LAK on r²SCAN geometries predicts that an O atom (bonded to 3 Ga; 3.81 Å from the defect) at interstitial H (charge +1; as a hydroxyl; nearest metals Ga at 2.4 Å, Ga at 2.4 Å, Zn at 2.6 Å, Zn at 2.7 Å and In at 2.8 Å) in amorphous mixed oxide of indium, gallium and zinc in the atomic proportions 1:2:1 (remark: such values missed their lab check; a learned potential made the glass) has a ¹⁷O quadrupolar coupling constant C_Q of 5.70 MHz.